low-density a-InGaZnO4 (ρ = 5.53 g/cm³), Zn atom (bonded to 4 O; to 3 O without the defect; 2.27 Å from the defect) at interstitial H (charge -1; as a hydroxyl; nearest metals Zn at 2.3 Å, Zn at 2.4 Å, Ga at 3.0 Å, In at 3.0 Å and Zn at 3.0 Å) | r²SCAN (remark: such values missed their lab check; a learned potential made the glass; metals trap two of the electrons, and in HSE06 such forms are almost never as stable as charge +1; includes a lasting rearrangement of the glass) | ⁶⁷Zn C_Q: -13.0 MHz | asymmetry parameter η of the electric field gradient tensor: 0.64